formula & symmetry & case & functional & remark & electron effective mass m* [m0] \\
\hline
BaMgBiH & P3m1, no. 156 & - & DFT (PBEsol) & - & 0.26 \\
Ba2SrLu2O5Te & I4/mmm & - & DFT (PBEsol) & - & 0.46 \\
AgHg2InS4 & Cm & - & HSEsol & - & 0.09 \\
Cs3Bi3S3Te2Se & Cm & - & DFT (r2SCAN) & - & 0.21 \\
SrBiO$_{2}$Cl & P2$_{1}$/m, no. 11 & - & r2SCAN+D4 & - & 0.84 \\
La2FeAlO6 & I4/m & - & HISS & not the ground state; doubtful & 2.31 \\
Sr2PdO4 & Pbam & - & DFT (r2SCAN) & - & 1.64 \\
MgZnAl$_{4}$O$_{8}$ & Amm2, no. 38 & - & PBEsol+D3(BJ) & - & 0.38 \\
BaSr$_{3}$Bi$_{2}$S & I4mm, no. 107 & - & SOGGA & - & 0.07 \\
ZnSc2Se4 & Fd-3m & - & mBJ & - & 0.33 \\
WMo$_{2}$S$_{6}$ & Cm, no. 8 & isolated sheet, 4-layer stack & rVV10 & - & 0.43 \\
WMoSeTe$_{3}$ & Pmn2$_{1}$, no. 31 & - & hybrid DFT (HSE06) & - & 0.54 \\